Ru₃Ag (P4/mmm) by DFT (LDA) => formation energy per atom 0.36 eV atom⁻¹
Pd2Si (Fm-3m) by DFT-PBEsol => formation energy per atom -0.66 eV atom⁻¹; vs experiment: Pd2Si (P-62m): formation enthalpy -240 kJ/mol, or -0.828 eV/atom (298 K)
NaNGeO (R3m) by LAK => formation energy per atom -0.29 eV atom⁻¹
W₂BSi (P-6m2) by DFT-r2SCAN => formation energy per atom -0.01 eV atom⁻¹